{"formula": "cubic Be3Mn4Ge3O12Se", "sg": "P-43n", "xc": "r2SCAN+U", "volume [Å³/atom]": 13}
{"formula": "NiRuRh4", "sg": "Pmmm", "xc": "r2SCAN", "volume [Å³/atom]": 13}
{"formula": "BaAgRhCl6", "sg": "P312", "xc": "r2SCAN+rVV10", "volume [Å³/atom]": 27}
{"formula": "Tl3Ca2SbO6", "sg": "C2/m", "xc": "r2SCAN", "volume [Å³/atom]": 16}